Simulation summary

PBE+D3(BJ) gives laffittite (AgHgAsS3) (-0.5% biaxial strain in the (001) plane) (remark: doubtful) a hole conductivity effective mass (directional harmonic mean) of 1.117 m₀. PBEsol gives monoclinic Mg2CdO3 in C2/m (+1.5% biaxial strain in the (100) plane, other dimensions held) a hole conductivity effective mass (directional harmonic mean) of 1.808 m₀, an energy relative to the unstrained structure of 4.652 meV per atom and a mean in-plane stress σ_∥ (positive = tensile) of 4.809 GPa. SCAN gives rhombohedral AgAlO2 in R3m (at 4.5 GPa) a hole conductivity effective mass (directional harmonic mean) of 1.305 m₀. LDA gives trigonal WMo3Se3Te5 in P3m1 (remark: doubtful) a hole conductivity effective mass (directional harmonic mean) of 2.358 m₀. PBEsol gives YSc2InN4 in R-3m (+2% biaxial strain in the (10-10) plane) a hole conductivity effective mass (directional harmonic mean) of 0.411 m₀, an energy relative to the unstrained structure of 11.54 meV per atom and a mean in-plane stress σ_∥ (positive = tensile) of 7.406 GPa. PBE+D3(BJ) predicts that monoclinic GeSi2N4 in Cc (-3% uniaxial strain along [001]) (remark: doubtful) has a hole conductivity effective mass (directional harmonic mean) of 1.208 m₀. LDA predicts that monoclinic LiGaSiO4 in C2/m (at 12 GPa) (remark: doubtful) has a hole conductivity effective mass (directional harmonic mean) of 1.581 m₀. LAK predicts that pyrochlore Y2Ge2O7 in Fd-3m has a hole conductivity effective mass (directional harmonic mean) of 1.625 m₀. PBEsol gives orthorhombic ZrSiO4 in Pmc21 a hole conductivity effective mass (directional harmonic mean) of 3.261 m₀. PBE gives cubic SnC7 in P-43m a hole conductivity effective mass (directional harmonic mean) of 0.371 m₀, an isotropic shear modulus μ (Hill approximation) of 193.3 GPa, a VRH Young's modulus of 466.4 GPa, a C11 of 501.6 GPa and a C12 of 146.0 GPa. PBE gives monoclinic Na2NiTiO4 in P2/m (remark: doubtful) a hole conductivity effective mass (directional harmonic mean) of 1.338 m₀. PBEsol gives tetragonal NaAuRe2O8 in I-4 (remark: doubtful) a hole conductivity effective mass (directional harmonic mean) of 3.966 m₀. PBE+SOC predicts that tetragonal CdInGaSe4 in I-4 has a hole conductivity effective mass (directional harmonic mean) of 0.297 m₀. PBE predicts that tetragonal KCuO in P4/mmm (remark: doubtful) has a hole conductivity effective mass (directional harmonic mean) of 1.623 m₀. PBE predicts that K2AgFeF6 in Fm-3m (+2% uniaxial strain along [111]) (remark: not the ground state; doubtful) has a hole conductivity effective mass (directional harmonic mean) of 1.172 m₀. PBE+D3(BJ) gives orthorhombic SbSBr in Pnma a hole conductivity effective mass (directional harmonic mean) of 0.689 m₀. PBE+D3 predicts that monoclinic SiS2 in C2 has a hole conductivity effective mass (directional harmonic mean) of 1.293 m₀. r2SCAN predicts that monoclinic ordered Ge0.75Sn0.25O2 in C2/m has a hole conductivity effective mass (directional harmonic mean) of 1.353 m₀. PBE+D3(BJ) predicts that monoclinic BiSbS3 in P21/m (remark: doubtful) has a hole conductivity effective mass (directional harmonic mean) of 0.393 m₀. LDA gives Pb2HfTiO6 in Fm-3m a hole conductivity effective mass (directional harmonic mean) of 0.429 m₀. PBEsol gives trigonal MgCd2ZnS4 in P3m1 a hole conductivity effective mass (directional harmonic mean) of 0.442 m₀. r2SCAN gives Cs2PdF6 in Fm-3m (+1% uniaxial strain along [111]) (remark: doubtful) a hole conductivity effective mass (directional harmonic mean) of 5.782 m₀ and an energy relative to the unstrained structure of -0.022 meV per atom. PBE predicts that InScO3 in P2/m has a hole conductivity effective mass (directional harmonic mean) of 0.630 m₀. r2SCAN gives an ultrathin sheet of CdI2 (+2% biaxial strain in its plane) a hole conductivity effective mass (directional harmonic mean) of 0.668 m₀, an energy relative to the unstrained structure of 4.518 meV per atom and a mean normal membrane stress (tension positive) of 0.682 N/m.